According to the study of adsorption in BEEF-vdW (on RPBE's structures), cubic Laves phase LaAl2 (111) has a standard deviation of the carbon adsorption energy over the BEEF-vdW ensemble of 0.32 eV.